When Li on Sr's site in SrLaGaO4 [I4mm] is calculated with r2SCAN with HSE06 band edges, the zero-phonon line (ZPL) for electron capture at q = 0 is 3.69 eV, the Franck-Condon shift dFC for capture of an electron by a center of charge 0 is 1.16 eV, the average phonon energy ⟨ħω⟩ for electron trapping at a defect of charge 0 is 42 meV, the lower limit of the Huang-Rhys parameter for electron capture at q = 0 is 27.5, the classical barrier for nonradiative electron capture in the 0 charge state is 1.38 eV and the PL peak position for radiative electron capture by the 0 charge state is 2.53 eV.

When BaTe (cubic, Fm-3m) is measured, the electron affinity is 1.43 eV (298 K). We ran r2SCAN+rVV10 on rock salt barium monotelluride(210) [Fm-3m] (outermost layer half a plane of BaTe, subsurface BaTe, from the bulk band edges) and found that its conduction band minimum below the vacuum level is 2.7 eV.

We ran r2SCAN on a learned potential's paths on Ru vacancy (V_Ru) diffusion in MoRu3 [P-6m2] (path: the easiest) and found that its activation barrier for hopping is 1.82 eV.

When BiCrS3 [P2_1/m] is calculated with r2SCAN+rVV10, the energy above the convex hull is 102 meV atom⁻¹, the crystal binding energy relative to isolated atoms is 3.76 eV atom⁻¹, the mass per unit volume is 5.41 g/cm3 and the spin-orbit-corrected formation energy per atom is -0.606 eV atom⁻¹.